DFT results

Cu4Ba2SrCaBi4 (C2/m) was studied in PBEsol, where its bulk modulus K equals 46 GPa.

Pt5Pd4Co4 (I4/m) was studied in EAM (force field), where its bulk modulus K equals 250 GPa.

Within HSE06, ZnPd2NiSc4 (R-3m) is found to have a bulk modulus K of 105 GPa.

Within MACE-MPA-0 (machine-learned potential), Cs2NaInF6 (Fm-3m) is found to have a bulk modulus K of 32 GPa.

Within PBEsol, Hg2Ba (Imma) is found to have a bulk modulus K of 36 GPa.

Within SevenNet-0 (machine-learned potential), In6SnNi2Pd (Pm) (remark: doubtful: it relaxed to a cell whose proportions differ from the given one's by over 8%) is found to have a bulk modulus K of 59 GPa.

Within r2SCAN, Y4La (Cmmm) is found to have a bulk modulus K of 35 GPa.

Within GFN1-xTB (tight binding), GeSi11 (P31m) is found to have a bulk modulus K of 82 GPa.

Within PBEsol, NbSrNO2 (P4mm) is found to have a bulk modulus K of 110 GPa.

RePt2SSe5 (P3m1) was studied in r2SCAN+rVV10 (remark: doubtful), where its bulk modulus K equals 43 GPa.

Al3Ga4Sb4As3 (Imm2) was studied in PBEsol, where its bulk modulus K equals 59 GPa.

Bi4Sc5S (I4/mmm) (lattice fixed to that of Sc5Sb4S) was studied in r2SCAN, where its bulk modulus K equals 84 GPa.

Within PBEsol, LiVOsSn (F-43m) is found to have a bulk modulus K of 175 GPa.

Within r2SCAN+D3(BJ), ReNbSe4 (Pm) is found to have a bulk modulus K of 51 GPa.

Ga6P4SbAs (C222) (lattice fixed to that of In6P4SbAs) was studied in PBEsol, where its bulk modulus K equals 21 GPa.

Al2CaAs2 (P6_3/mmc) was studied in PBEsol, where its bulk modulus K equals 62 GPa.